First-principles data

* NiIn₂ (I4/mcm), (101) facet, 8.4 Å thick: r2SCAN meta-GGA (remark: doubtful: it includes the strain energy of another functional's geometry) surface energy 0.79 J/m²
* AlB2N3, sheet: r2SCAN meta-GGA (remark: doubtful: the cell and its end members may not have kept one structure) ΔE_mix vs. isostructural 2D BN and 2D AlN 130.3 meV per atom